Relaxed structures from a DFT study of the reaction O-H* + O-Zr(NEtMe)3* → (O)2Zr(NEtMe)2* + HNEtMe (later ligand exchange; following O-H* + Zr(NEtMe)4 → O-Zr(NEtMe)3* + HNEtMe; the grafted Zr is bonded to one O and one OH of the surface) on amorphous Ta2O5 with 4.7 OH per nm²

They can include metastable forms and reference structures, such as a clean host or a free molecule. Learned potentials proposed many of the starting structures, and made any amorphous part.

A slab (C9H35N3O66Ta24Zr), relaxed in r2SCAN+rVV10 with the first 49 atoms held:
138
Lattice="11.1278 0 0 -0.443 11.4116 0 0 0 27.5" pbc="T T F"
H 3.724 9.519 6
H 2.882 7.387 6.176
O 2.842 9.295 6.318
O 2.924 6.495 6.567
H 0.595 9.244 6.573
H 1.854 0.684 7.546
O 0.745 9.534 7.479
H 6.773 5.905 7.679
O 9.882 7.999 7.74
O 7.698 6.181 7.752
O 4.599 10.291 7.785
O 2.536 0.328 8.125
O 4.84 5.154 8.054
Ta 2.679 9.712 8.248
Ta 3.183 6.081 8.387
O 7.596 0.341 8.471
O 9.711 10.951 8.577
H 5.228 4.593 8.747
O 1.61 5.16 8.701
O 10.525 2.332 8.774
O 10.202 5.142 8.752
Ta 9.133 6.652 8.841
O 3.209 7.957 8.753
Ta 5.841 0.005 9.033
O 1.934 2.64 8.963
Ta 10.502 9.309 9.037
O 4.866 1.625 9.154
Ta 9.224 1.087 9.33
Ta 0.371 3.85 9.551
O 7.918 2.576 9.663
O 1.227 9.525 9.707
Ta 3.028 1.444 9.814
O 8.508 8.423 9.819
O 3.427 10.754 9.916
O -0.254 7.551 10.129
O 3.652 5.793 10.381
O 8.093 5.995 10.474
O 5.946 4.169 10.618
O 5.814 10.594 10.649
Ta 7.89 4.029 10.814
O 9.86 3.814 10.904
O 9.649 0.663 11.041
O 5.704 8.032 10.97
O 10.435 9.963 11.014
O 1.763 1.004 11.234
O 3.557 2.826 11.165
O 1.224 3.877 11.188
Ta 7.494 7.897 11.373
O 2.809 8.551 11.393
Ta 4.336 4.612 11.545
Ta 0.826 8.456 11.522
Ta 4.386 9.518 11.631
Ta 0.229 0 12.222
O 1.208 6.708 12.296
O 7.728 9.407 12.462
O 3.748 11.231 12.508
O -0.054 2.031 12.557
O 8.008 3.515 12.587
Ta 1.949 2.702 12.712
O 1.003 9.993 12.714
O 10.26 8.097 12.756
O 2.934 4.589 12.944
O 5.383 5.52 12.882
Ta 10.041 3.596 12.982
O 9.96 5.439 13.009
O 7.711 6.838 13.01
O 4.833 9.034 13.34
O 3.526 2.294 13.736
O 9.705 11.106 13.701
O 1.604 0.866 13.754
O 0.798 3.927 13.824
Ta 1.746 5.875 13.888
Ta 3.453 0.351 14.089
Ta 9.681 7.018 14.11
O 3.013 7.217 14.112
Ta 8.201 10.149 14.165
O 6.709 11.294 14.244
Ta 6.483 5.973 14.328
O 9.403 3.179 14.755
O 0.208 6.638 14.918
O 8.663 8.479 14.971
O 2.866 10.075 15.021
O 8.329 5.69 15.171
Ta 3.943 8.505 15.194
O 6.273 4.308 15.264
O 5.614 7.244 15.266
O 4.825 0.78 15.451
O 2.492 5.221 15.73
H 2.559 4.263 15.817
Ta 8.008 3.782 15.868
Ta 6.52 0.333 16.06
O 5.39 9.701 16.147
O 7.361 2.036 16.211
H 0.681 3.447 16.224
O 7.995 10.734 16.18
H 6.023 9.113 16.58
O 3.235 7.771 16.697
H 1.485 1.156 16.791
H 2.821 2.322 16.911
H 8.383 10.263 16.922
C 1.857 2.028 17.34
C 0.847 3.179 17.273
H 9.877 7.781 17.403
H 11.002 2.812 17.64
O 8.483 4.24 17.635
Zr 2.191 6.196 17.708
H 0.3 9.52 17.671
H 5.822 7.278 17.81
H 10.284 6.129 17.89
O 6.366 0.182 17.97
N 1.24 4.357 18.017
C 10.41 7.179 18.16
N 0.686 7.532 18.212
H 1.938 9.194 18.203
H 2.045 1.719 18.37
H 8.558 3.643 18.384
C 0.892 8.955 18.415
H 5.511 10.88 18.459
C 5.87 7.389 18.896
N 3.736 6.1 19.08
H 9.89 7.335 19.117
H 6.331 8.351 19.146
H 3.89 8.171 19.173
H 6.531 6.609 19.278
H 3.661 4.028 19.376
C 0.869 4.28 19.418
H 5.297 4.678 19.356
H 10.904 4.21 19.546
C 4.46 7.291 19.487
C 4.265 4.887 19.672
C 0.539 9.451 19.816
H 1.323 3.425 19.941
H 0.732 10.524 19.902
H 1.192 5.182 19.957
H 10.614 9.283 20.053
H 4.524 7.335 20.587
H 1.14 8.93 20.565
H 4.265 4.942 20.772

A slab (C9H35N3O66Ta24Zr), relaxed in r2SCAN+rVV10 with the first 49 atoms held:
138
Lattice="11.1278 0 0 -0.443 11.4116 0 0 0 27.5" pbc="T T F"
H 3.724 9.519 6
H 2.882 7.387 6.176
O 2.842 9.295 6.318
O 2.924 6.495 6.567
H 0.595 9.244 6.573
H 1.854 0.684 7.546
O 0.745 9.534 7.479
H 6.773 5.905 7.679
O 9.882 7.999 7.74
O 7.698 6.181 7.752
O 4.599 10.291 7.785
O 2.536 0.328 8.125
O 4.84 5.154 8.054
Ta 2.679 9.712 8.248
Ta 3.183 6.081 8.387
O 7.596 0.341 8.471
O 9.711 10.951 8.577
H 5.228 4.593 8.747
O 1.61 5.16 8.701
O 10.525 2.332 8.774
O 10.202 5.142 8.752
Ta 9.133 6.652 8.841
O 3.209 7.957 8.753
Ta 5.841 0.005 9.033
O 1.934 2.64 8.963
Ta 10.502 9.309 9.037
O 4.866 1.625 9.154
Ta 9.224 1.087 9.33
Ta 0.371 3.85 9.551
O 7.918 2.576 9.663
O 1.227 9.525 9.707
Ta 3.028 1.444 9.814
O 8.508 8.423 9.819
O 3.427 10.754 9.916
O -0.254 7.551 10.129
O 3.652 5.793 10.381
O 8.093 5.995 10.474
O 5.946 4.169 10.618
O 5.814 10.594 10.649
Ta 7.89 4.029 10.814
O 9.86 3.814 10.904
O 9.649 0.663 11.041
O 5.704 8.032 10.97
O 10.435 9.963 11.014
O 1.763 1.004 11.234
O 3.557 2.826 11.165
O 1.224 3.877 11.188
Ta 7.494 7.897 11.373
O 2.809 8.551 11.393
Ta 4.334 4.612 11.545
Ta 0.827 8.456 11.522
Ta 4.389 9.514 11.632
Ta 0.231 0.002 12.219
O 1.21 6.714 12.31
O 7.732 9.41 12.456
O 3.751 11.226 12.506
O -0.055 2.034 12.559
O 8.007 3.51 12.588
Ta 1.946 2.706 12.714
O 1.003 9.991 12.714
O 10.253 8.099 12.752
O 2.933 4.589 12.949
O 5.372 5.537 12.875
Ta 10.036 3.596 12.991
O 9.949 5.437 13.002
O 7.703 6.838 13.009
O 4.836 9.026 13.338
O 1.604 0.863 13.746
O 3.53 2.289 13.728
O 9.71 11.109 13.701
O 0.798 3.927 13.836
Ta 1.745 5.875 13.9
Ta 3.451 0.349 14.083
Ta 9.668 7.019 14.101
O 3.017 7.21 14.135
Ta 8.203 10.154 14.16
O 6.708 11.294 14.233
Ta 6.472 5.979 14.325
O 9.404 3.191 14.769
O 0.19 6.63 14.904
O 8.645 8.479 14.966
O 2.867 10.075 15.023
O 6.252 4.302 15.239
O 8.312 5.69 15.169
Ta 3.946 8.508 15.205
O 5.611 7.235 15.289
O 4.82 0.774 15.451
O 2.464 5.243 15.765
Ta 7.98 3.785 15.86
H 2.453 4.286 15.89
Ta 6.518 0.329 16.051
O 5.424 9.693 16.127
H 0.533 1.77 16.168
O 7.348 2.035 16.194
O 8.008 10.756 16.169
H 2.169 2.429 16.286
H 6.101 9.094 16.464
H -0.113 8.762 16.623
H 0.282 4.132 16.684
O 3.241 7.813 16.721
C 1.253 2.219 16.855
H 8.435 10.331 16.918
H 9.711 6.877 17.377
H 1.417 9.134 17.402
C 0.676 3.492 17.485
H 1.515 1.48 17.614
O 8.369 4.243 17.646
C 0.422 8.727 17.591
Zr 2.256 6.201 17.772
H 4.513 4.899 17.935
O 6.363 0.184 17.961
N 0.55 7.34 18.02
H 10.929 3.196 18.091
C 10.382 6.728 18.242
H -0.306 10.666 18.202
N 1.597 4.263 18.301
H 8.39 3.645 18.398
H 10.486 5.656 18.401
H 5.666 6.148 18.435
H 5.526 10.872 18.451
C -0.311 9.637 18.575
H 9.776 9.333 18.718
C 4.807 5.547 18.777
H 9.866 7.139 19.12
H 2.617 2.632 19.237
N 3.7 6.372 19.214
C 2.014 3.52 19.476
H 5.163 4.868 19.567
H 0.17 9.627 19.556
H 2.668 8.852 19.686
H 4.96 7.88 19.921
H 1.142 3.167 20.051
H 2.609 4.159 20.129
C 4.07 7.308 20.243
C 2.944 8.271 20.569
H 2.055 7.732 20.901
H 4.379 6.772 21.157
H 3.243 8.964 21.357

A slab (C9H35N3O66Ta24Zr), relaxed in r2SCAN+rVV10 with the first 49 atoms held:
138
Lattice="11.1278 0 0 -0.443 11.4116 0 0 0 27.5" pbc="T T F"
H 3.724 9.519 6
H 2.882 7.387 6.176
O 2.842 9.295 6.318
O 2.924 6.495 6.567
H 0.595 9.244 6.573
H 1.854 0.684 7.546
O 0.745 9.534 7.479
H 6.773 5.905 7.679
O 9.882 7.999 7.74
O 7.698 6.181 7.752
O 4.599 10.291 7.785
O 2.536 0.328 8.125
O 4.84 5.154 8.054
Ta 2.679 9.712 8.248
Ta 3.183 6.081 8.387
O 7.596 0.341 8.471
O 9.711 10.951 8.577
H 5.228 4.593 8.747
O 1.61 5.16 8.701
O 10.525 2.332 8.774
O 10.202 5.142 8.752
Ta 9.133 6.652 8.841
O 3.209 7.957 8.753
Ta 5.841 0.005 9.033
O 1.934 2.64 8.963
Ta 10.502 9.309 9.037
O 4.866 1.625 9.154
Ta 9.224 1.087 9.33
Ta 0.371 3.85 9.551
O 7.918 2.576 9.663
O 1.227 9.525 9.707
Ta 3.028 1.444 9.814
O 8.508 8.423 9.819
O 3.427 10.754 9.916
O -0.254 7.551 10.129
O 3.652 5.793 10.381
O 8.093 5.995 10.474
O 5.946 4.169 10.618
O 5.814 10.594 10.649
Ta 7.89 4.029 10.814
O 9.86 3.814 10.904
O 9.649 0.663 11.041
O 5.704 8.032 10.97
O 10.435 9.963 11.014
O 1.763 1.004 11.234
O 3.557 2.826 11.165
O 1.224 3.877 11.188
Ta 7.494 7.897 11.373
O 2.809 8.551 11.393
Ta 4.335 4.614 11.55
Ta 0.823 8.457 11.523
Ta 4.388 9.511 11.631
Ta 0.228 0.001 12.223
O 1.209 6.724 12.326
O 7.717 9.408 12.467
O 3.755 11.214 12.514
O -0.047 2.031 12.559
O 8.013 3.514 12.586
Ta 1.958 2.7 12.713
O 10.237 8.098 12.731
O 0.997 9.989 12.719
O 5.383 5.516 12.885
Ta 10.045 3.598 12.974
O 2.931 4.583 12.952
O 9.97 5.437 13.004
O 7.705 6.834 13.007
O 4.832 9.004 13.335
O 3.546 2.276 13.71
O 9.697 11.109 13.698
O 1.609 0.861 13.759
O 0.802 3.923 13.835
Ta 1.735 5.869 13.909
Ta 3.456 0.342 14.091
Ta 9.666 7.027 14.094
O 3.062 7.139 14.135
Ta 8.19 10.158 14.167
Ta 6.49 5.961 14.333
O 6.703 11.306 14.256
O 9.401 3.172 14.747
O 0.188 6.673 14.905
O 8.657 8.486 14.973
O 2.877 10.051 15.011
O 8.336 5.686 15.164
Ta 3.959 8.484 15.192
O 6.288 4.292 15.255
O 5.631 7.22 15.298
O 4.813 0.771 15.467
O 2.359 5.213 15.815
Ta 8.021 3.76 15.873
H 2.143 4.28 15.942
Ta 6.513 0.332 16.081
H 0.96 2.808 16.112
O 5.412 9.678 16.12
O 7.991 10.745 16.184
O 7.35 2.032 16.262
H 2.698 2.55 16.493
H 6.08 9.086 16.486
O 3.213 7.763 16.681
H 1.506 1.287 16.779
C 1.667 2.367 16.822
H 8.406 10.31 16.934
H -0.077 8.954 16.982
H 4.693 4.195 17.44
H 1.589 9.163 17.495
O 8.587 4.235 17.601
H 9.809 7.053 17.655
H 9.045 5.051 17.838
Zr 2.324 6.164 17.791
C 0.611 8.828 17.841
O 6.32 0.132 17.974
C 1.437 2.864 18.238
N 0.697 7.414 18.181
N 1.615 4.287 18.435
H 0.418 2.574 18.548
C 4.954 4.137 18.503
C 10.52 6.866 18.486
H 5.487 10.809 18.452
H 5.87 3.548 18.586
H 10.602 5.787 18.644
H 6.009 6.009 18.584
H 0.178 10.779 18.669
H 2.114 2.311 18.915
H 4.158 3.598 19.019
N 3.991 6.367 19.016
H 5.084 8.182 18.972
C 0.149 9.732 18.983
C 5.16 5.519 19.101
H 10.255 9.514 19.302
H 10.069 7.293 19.392
H 3.383 8.334 19.445
C 4.263 7.688 19.529
C 1.406 4.575 19.848
H 0.8 9.619 19.852
H 1.524 5.646 20.077
H 0.39 4.304 20.173
H 5.478 5.414 20.153
H 2.124 4.042 20.491
H 4.557 7.666 20.589

A slab (C9H35N3O66Ta24Zr), relaxed in r2SCAN+rVV10 with the first 49 atoms held:
138
Lattice="11.1278 0 0 -0.443 11.4116 0 0 0 27.5" pbc="T T F"
H 3.724 9.519 6
H 2.882 7.387 6.176
O 2.842 9.295 6.318
O 2.924 6.495 6.567
H 0.595 9.244 6.573
H 1.854 0.684 7.546
O 0.745 9.534 7.479
H 6.773 5.905 7.679
O 9.882 7.999 7.74
O 7.698 6.181 7.752
O 4.599 10.292 7.785
O 2.536 0.328 8.125
O 4.84 5.154 8.054
Ta 2.679 9.712 8.248
Ta 3.183 6.081 8.387
O 7.596 0.341 8.471
O 9.711 10.951 8.577
H 5.228 4.592 8.747
O 1.61 5.16 8.701
O 10.525 2.332 8.774
O 10.202 5.142 8.752
Ta 9.133 6.652 8.841
O 3.209 7.957 8.753
Ta 5.841 0.005 9.033
O 1.934 2.64 8.963
Ta 10.502 9.309 9.037
O 4.866 1.625 9.154
Ta 9.224 1.087 9.33
Ta 0.372 3.85 9.551
O 7.918 2.576 9.663
O 1.227 9.526 9.707
Ta 3.028 1.444 9.814
O 8.508 8.423 9.819
O 3.427 10.754 9.916
O -0.254 7.551 10.128
O 3.652 5.792 10.381
O 8.093 5.994 10.474
O 5.946 4.169 10.618
O 5.814 10.594 10.649
Ta 7.89 4.029 10.814
O 9.86 3.814 10.904
O 9.649 0.663 11.041
O 5.704 8.032 10.97
O 10.435 9.963 11.014
O 1.763 1.004 11.234
O 3.557 2.826 11.165
O 1.224 3.877 11.188
Ta 7.494 7.897 11.373
O 2.809 8.551 11.393
Ta 4.332 4.617 11.555
Ta 0.794 8.427 11.558
Ta 4.365 9.533 11.563
Ta -0.232 11.404 12.235
O 1.247 6.777 12.442
O 7.717 9.393 12.471
O 3.79 11.166 12.523
O -0.036 2.027 12.551
O 8.001 3.515 12.589
Ta 1.957 2.712 12.713
O 10.212 8.073 12.731
O 0.978 9.986 12.723
O 5.373 5.546 12.865
Ta 10.041 3.574 12.99
O 2.929 4.585 12.969
O 9.983 5.414 12.978
O 7.704 6.81 12.988
O 4.905 8.987 13.31
O 3.587 2.251 13.636
O 9.65 11.113 13.689
O 1.611 0.869 13.791
O 0.8 3.912 13.856
Ta 1.765 5.835 14.034
Ta 3.457 0.356 14.089
Ta 9.65 6.971 14.089
Ta 8.176 10.105 14.199
Ta 6.502 5.936 14.322
O 3.112 7.114 14.267
O 6.553 11.061 14.309
O 9.382 3.092 14.729
O 0.149 6.637 14.926
O 2.858 9.969 14.854
O 8.663 8.444 14.974
Ta 4.127 8.566 15.008
O 8.316 5.598 15.123
O 6.205 4.264 15.211
O 5.718 7.255 15.278
O 4.682 0.727 15.555
Ta 7.901 3.607 15.791
O 2.311 5.34 15.895
Ta 6.385 0.113 16.139
O 7.224 1.904 16.068
O 7.964 10.698 16.182
H 1.745 4.746 16.397
O 5.097 9.67 16.358
H 2.908 6.913 16.686
H 1.457 9.702 16.669
O 3.351 7.792 16.757
H 8.353 10.244 16.935
H 7.039 8.435 17.429
H -0.079 10.201 17.358
O 8.361 4.042 17.575
C 0.932 9.874 17.609
H 2.078 0.478 17.9
H 4.951 6.221 17.886
O 6.535 0.102 18.025
H 0.858 8.925 18.146
H 9.32 8.568 18.229
H 8.209 3.437 18.306
Zr 4.075 8.964 18.352
C 7.183 8.387 18.513
C 1.614 10.936 18.453
H 6.162 10.652 18.561
H 4.81 4.675 18.689
H 2.607 5.737 18.797
H 7.2 7.317 18.772
H 8.549 10.07 18.809
C 4.763 5.753 18.857
C 8.545 8.976 18.883
N 2.966 10.59 18.861
N 6.047 9.048 19.154
H 4.023 1.164 19.253
C 3.411 6.135 19.442
H 1.011 11.126 19.357
H 5.569 6.031 19.539
N 3.235 7.567 19.633
C 3.954 0.188 19.751
H 8.826 8.735 19.909
H 1.183 7.379 20.15
H 4.52 11.342 20.078
H 3.296 5.622 20.41
C 2.121 7.822 20.525
H 3.324 0.303 20.645
H 1.96 8.894 20.644
C 6.122 8.995 20.608
H 6.321 7.974 20.965
H 6.904 9.653 21.009
H 5.174 9.309 21.053
H 2.298 7.387 21.52

A slab (C9H35N3O66Ta24Zr), relaxed in r2SCAN+rVV10 with the first 49 atoms held:
138
Lattice="11.1278 0 0 -0.443 11.4116 0 0 0 30" pbc="T T F"
H 3.724 9.519 6
H 2.882 7.387 6.176
O 2.842 9.295 6.318
O 2.924 6.495 6.567
H 0.595 9.244 6.573
H 1.854 0.684 7.546
O 0.745 9.534 7.479
H 6.773 5.905 7.679
O 9.882 7.999 7.74
O 7.698 6.181 7.752
O 4.599 10.292 7.785
O 2.536 0.328 8.125
O 4.84 5.154 8.054
Ta 2.679 9.712 8.248
Ta 3.183 6.081 8.387
O 7.596 0.341 8.471
O 9.711 10.951 8.577
H 5.228 4.592 8.747
O 1.61 5.16 8.701
O 10.525 2.332 8.774
O 10.202 5.142 8.752
Ta 9.133 6.652 8.841
O 3.209 7.957 8.753
Ta 5.841 0.005 9.033
O 1.934 2.64 8.963
Ta 10.502 9.309 9.037
O 4.866 1.625 9.154
Ta 9.224 1.087 9.33
Ta 0.372 3.85 9.551
O 7.918 2.576 9.663
O 1.227 9.526 9.707
Ta 3.028 1.444 9.814
O 8.508 8.423 9.819
O 3.427 10.754 9.916
O -0.254 7.551 10.128
O 3.652 5.792 10.381
O 8.093 5.994 10.474
O 5.946 4.169 10.618
O 5.814 10.594 10.649
Ta 7.89 4.029 10.814
O 9.86 3.814 10.904
O 9.649 0.663 11.041
O 5.704 8.032 10.97
O 10.435 9.963 11.014
O 1.763 1.004 11.234
O 3.557 2.826 11.165
O 1.224 3.877 11.188
Ta 7.494 7.897 11.373
O 2.809 8.551 11.393
Ta 4.333 4.618 11.556
Ta 0.795 8.43 11.558
Ta 4.365 9.532 11.561
Ta -0.24 11.406 12.239
O 1.252 6.779 12.445
O -0.038 2.029 12.544
O 7.718 9.388 12.476
O 3.781 11.155 12.524
O 8.001 3.521 12.591
Ta 1.957 2.707 12.711
O 10.218 8.075 12.732
O 0.979 9.99 12.722
O 5.375 5.548 12.863
Ta 10.045 3.579 12.988
O 2.933 4.578 12.973
O 9.99 5.418 12.973
O 7.709 6.807 12.985
O 4.909 8.984 13.309
O 3.576 2.231 13.632
O 9.641 11.113 13.692
O 1.59 0.864 13.793
O 0.802 3.912 13.856
Ta 1.765 5.832 14.031
Ta 3.432 0.333 14.086
Ta 9.652 6.972 14.088
Ta 8.165 10.105 14.206
Ta 6.509 5.935 14.319
O 3.125 7.102 14.263
O 6.547 11.057 14.303
O 9.392 3.09 14.725
O 0.152 6.637 14.925
O 2.858 9.947 14.854
O 8.664 8.441 14.975
Ta 4.142 8.55 15.004
O 8.321 5.592 15.117
O 6.205 4.265 15.209
O 5.737 7.26 15.278
O 4.655 0.722 15.546
Ta 7.902 3.597 15.778
O 2.307 5.35 15.901
O 7.223 1.895 16.03
Ta 6.357 0.117 16.136
O 7.928 10.673 16.199
H 1.724 4.778 16.41
O 5.076 9.672 16.369
H 1.284 9.369 16.454
H 2.91 6.88 16.665
O 3.36 7.757 16.752
H 8.303 10.2 16.947
H -0.277 9.963 16.987
H 1.86 0.326 17.273
C 0.725 9.697 17.33
O 8.359 4.011 17.567
H 6.95 8.516 17.689
O 6.457 0.173 18.014
H 0.636 8.858 18.026
C 1.365 10.904 17.995
H 4.876 6.31 18.133
H 8.2 3.394 18.288
Zr 3.904 9.049 18.308
N 2.691 10.661 18.545
H 5.986 10.73 18.603
H 3.677 1.291 18.67
H 9.17 8.822 18.654
C 7.02 8.598 18.78
H 0.711 11.257 18.809
H 8.306 10.359 18.924
H 2.51 5.802 18.973
H 4.762 4.847 19.086
C 4.656 5.933 19.137
H 7.056 7.569 19.164
C 8.328 9.292 19.168
C 3.595 0.398 19.305
N 5.814 9.276 19.258
C 3.26 6.303 19.612
N 3.01 7.737 19.64
H 4.586 0.226 19.731
H 5.41 6.317 19.827
H 2.903 0.626 20.129
H 0.946 7.493 20.073
H 8.521 9.214 20.239
C 1.838 8.026 20.443
H 1.618 9.094 20.435
H 3.114 5.889 20.621
C 5.766 9.375 20.711
H 4.779 9.716 21.039
H 6.502 10.087 21.104
H 5.943 8.4 21.188
H 1.983 7.712 21.488

A slab (C9H35N3O66Ta24Zr), relaxed in r2SCAN+rVV10 with the first 49 atoms held:
138
Lattice="11.1278 0 0 -0.443 11.4116 0 0 0 30" pbc="T T F"
H 3.724 9.519 6
H 2.882 7.387 6.176
O 2.842 9.295 6.318
O 2.924 6.495 6.567
H 0.595 9.244 6.573
H 1.854 0.684 7.546
O 0.745 9.534 7.479
H 6.773 5.905 7.679
O 9.882 7.999 7.74
O 7.698 6.181 7.752
O 4.599 10.292 7.785
O 2.536 0.328 8.125
O 4.84 5.154 8.054
Ta 2.679 9.712 8.248
Ta 3.183 6.081 8.387
O 7.596 0.341 8.471
O 9.711 10.951 8.577
H 5.228 4.592 8.747
O 1.61 5.16 8.701
O 10.525 2.332 8.774
O 10.202 5.142 8.752
Ta 9.133 6.652 8.841
O 3.209 7.957 8.753
Ta 5.841 0.005 9.033
O 1.934 2.64 8.963
Ta 10.502 9.309 9.037
O 4.866 1.625 9.154
Ta 9.224 1.087 9.33
Ta 0.372 3.85 9.551
O 7.918 2.576 9.663
O 1.227 9.526 9.707
Ta 3.028 1.444 9.814
O 8.508 8.423 9.819
O 3.427 10.754 9.916
O -0.254 7.551 10.128
O 3.652 5.792 10.381
O 8.093 5.994 10.474
O 5.946 4.169 10.618
O 5.814 10.594 10.649
Ta 7.89 4.029 10.814
O 9.86 3.814 10.904
O 9.649 0.663 11.041
O 5.704 8.032 10.97
O 10.435 9.963 11.014
O 1.763 1.004 11.234
O 3.557 2.826 11.165
O 1.224 3.877 11.188
Ta 7.494 7.897 11.373
O 2.809 8.551 11.393
Ta 4.333 4.618 11.556
Ta 0.795 8.429 11.558
Ta 4.365 9.532 11.561
Ta -0.239 11.405 12.239
O 1.251 6.778 12.442
O -0.038 2.029 12.545
O 7.719 9.389 12.476
O 3.781 11.156 12.524
O 8.001 3.519 12.59
Ta 1.957 2.708 12.711
O 10.217 8.074 12.732
O 0.979 9.989 12.723
O 5.375 5.548 12.864
Ta 10.044 3.577 12.988
O 2.932 4.579 12.971
O 9.989 5.416 12.974
O 7.709 6.808 12.986
O 4.907 8.984 13.309
O 3.578 2.233 13.633
O 9.642 11.114 13.692
O 1.593 0.865 13.793
O 0.802 3.911 13.855
Ta 1.765 5.832 14.031
Ta 3.434 0.336 14.086
Ta 9.652 6.971 14.088
Ta 8.168 10.104 14.206
Ta 6.507 5.935 14.32
O 3.121 7.105 14.263
O 6.547 11.054 14.305
O 9.389 3.089 14.725
O 0.152 6.637 14.925
O 2.856 9.951 14.856
O 8.667 8.441 14.976
Ta 4.139 8.554 15.005
O 8.32 5.593 15.119
O 6.205 4.266 15.21
O 5.734 7.26 15.277
O 4.66 0.721 15.547
Ta 7.901 3.598 15.78
O 2.309 5.342 15.896
O 7.221 1.896 16.035
Ta 6.36 0.116 16.136
O 7.935 10.68 16.196
H 1.735 4.759 16.402
O 5.079 9.67 16.369
H 1.313 9.376 16.499
H 2.914 6.88 16.669
O 3.362 7.758 16.752
H 8.319 10.218 16.947
H -0.243 9.986 17.028
H 1.904 0.329 17.343
C 0.754 9.704 17.374
O 8.359 4.014 17.568
H 6.98 8.518 17.644
O 6.466 0.163 18.016
H 4.917 6.31 18.081
H 0.65 8.862 18.063
C 1.405 10.898 18.054
H 8.205 3.397 18.29
Zr 3.936 9.025 18.319
H 9.207 8.806 18.6
N 2.729 10.635 18.597
H 6.012 10.722 18.598
C 7.059 8.572 18.736
H 3.716 1.261 18.787
H 2.552 5.778 18.903
H 8.342 10.332 18.92
H 0.755 11.244 18.875
H 4.805 4.818 18.984
C 4.698 5.901 19.072
H 7.101 7.532 19.092
C 8.367 9.258 19.133
N 5.857 9.233 19.243
C 3.636 0.347 19.392
C 3.301 6.256 19.559
N 3.055 7.688 19.635
H 4.628 0.16 19.809
H 5.452 6.264 19.773
H 0.991 7.441 20.072
H 2.947 0.548 20.225
H 8.57 9.151 20.2
C 1.888 7.957 20.453
H 1.674 9.026 20.48
H 3.155 5.806 20.553
C 5.827 9.301 20.699
H 4.836 9.608 21.048
H 6.55 10.023 21.098
H 6.035 8.321 21.152
H 2.037 7.609 21.487

A slab (C6H26N2O66Ta24Zr), relaxed in r2SCAN+rVV10 with the first 49 atoms held:
125
Lattice="11.1278 0 0 -0.443 11.4116 0 0 0 30" pbc="T T F"
H 3.724 9.519 6
H 2.882 7.387 6.176
O 2.842 9.295 6.318
O 2.924 6.495 6.567
H 0.595 9.244 6.573
H 1.854 0.684 7.546
O 0.745 9.534 7.479
H 6.773 5.905 7.679
O 9.882 7.999 7.74
O 7.698 6.181 7.752
O 4.599 10.292 7.785
O 2.536 0.328 8.125
O 4.84 5.154 8.054
Ta 2.679 9.712 8.248
Ta 3.183 6.081 8.387
O 7.596 0.341 8.471
O 9.711 10.951 8.577
H 5.228 4.592 8.747
O 1.61 5.16 8.701
O 10.525 2.332 8.774
O 10.202 5.142 8.752
Ta 9.133 6.652 8.841
O 3.209 7.957 8.753
Ta 5.841 0.005 9.033
O 1.934 2.64 8.963
Ta 10.502 9.309 9.037
O 4.866 1.625 9.154
Ta 9.224 1.087 9.33
Ta 0.372 3.85 9.551
O 7.918 2.576 9.663
O 1.227 9.526 9.707
Ta 3.028 1.444 9.814
O 8.508 8.423 9.819
O 3.427 10.754 9.916
O -0.254 7.551 10.128
O 3.652 5.792 10.381
O 8.093 5.994 10.474
O 5.946 4.169 10.618
O 5.814 10.594 10.649
Ta 7.89 4.029 10.814
O 9.86 3.814 10.904
O 9.649 0.663 11.041
O 5.704 8.032 10.97
O 10.435 9.963 11.014
O 1.763 1.004 11.234
O 3.557 2.826 11.165
O 1.224 3.877 11.188
Ta 7.494 7.897 11.373
O 2.809 8.551 11.393
Ta 0.815 8.469 11.543
Ta 4.33 4.612 11.552
Ta 4.379 9.492 11.628
Ta 0.229 0.014 12.212
O -0.049 2.032 12.549
O 1.351 6.839 12.514
O 7.702 9.392 12.483
O 3.812 11.179 12.536
O 8.004 3.524 12.59
Ta 1.957 2.706 12.715
O 10.275 8.076 12.741
O 1.022 10.013 12.694
O 5.372 5.527 12.875
Ta 10.034 3.595 12.974
O 2.927 4.616 12.974
O 9.988 5.433 12.967
O 7.706 6.819 13
O 4.728 8.857 13.342
O 3.56 2.288 13.669
O 9.745 11.085 13.7
O 1.621 0.881 13.763
O 0.784 3.909 13.834
Ta 1.716 5.814 14.022
Ta 3.476 0.354 14.087
Ta 9.631 7.008 14.093
O 7.259 0.025 14.185
Ta 8.211 10.184 14.173
Ta 6.493 5.926 14.331
O 9.413 3.151 14.747
O 0.112 6.576 14.949
O 2.92 6.979 14.887
O 8.672 8.482 14.958
O 2.897 10.059 14.982
O 8.332 5.66 15.149
O 6.282 4.25 15.234
O 5.621 7.151 15.313
Ta 4.187 8.667 15.302
O 4.82 0.825 15.427
Ta 8.012 3.721 15.864
O 2.068 4.867 15.9
O 5.534 9.802 15.887
Ta 6.516 0.282 16.022
H 1.483 4.128 16.089
H 0.789 8.663 16.1
O 8.061 10.756 16.164
O 7.386 2.015 16.278
H 8.232 10.089 16.836
H 4.39 3.165 16.86
H -0.31 9.771 16.896
O 3.599 8.218 17.049
C 0.457 9.016 17.08
Zr 2.61 6.504 17.19
H 10.133 7.461 17.462
O 8.551 4.234 17.609
H 1.304 9.503 17.565
O 6.33 0.09 17.927
C 4.437 3.013 17.94
C -0.098 7.893 17.94
H 4.106 1.997 18.164
H 5.482 3.078 18.25
H 6.003 5.31 18.209
N 0.866 6.837 18.208
N 3.88 5.42 18.339
H 5.577 10.693 18.341
H 8.465 3.658 18.374
H 2.522 3.842 18.415
H 5.337 6.906 18.552
C 3.573 4.035 18.667
C 5.208 5.841 18.747
H 10.554 5.45 18.896
H 10.69 8.314 18.9
C 0.368 5.92 19.215
H 1.091 5.128 19.419
H 3.651 3.89 19.756
H 5.36 5.667 19.822
H 0.176 6.437 20.166
